Task: estimate the GLLB-SC result for Li8PbO6 [R-3] (+2.25% shear strain between [1-100] and [0001]).
Answer: computed E<sub>g</sub> 4.7 eV

Q: What does HSE06@PBE give for trigonal In<sub>2</sub>AlN<sub>3</sub> [P-3m1, No. 164] (+1.2% [11-20] uniaxial strain)?
A: The computed E<sub>g</sub> is 1.8 eV.

Task: estimate the PBE+D3(BJ) result for trigonal InAl<sub>2</sub>P<sub>3</sub> [P3m1, No. 156] (under an applied pressure of 8 GPa).
Answer: computed E<sub>g</sub> 1.0 eV

Q: What does HSE06 give for tetragonal tungsten(VI) sulfide [P4/nmm, No. 129] (under an applied pressure of 6 GPa)?
A: The computed E<sub>g</sub> is 0.0 eV.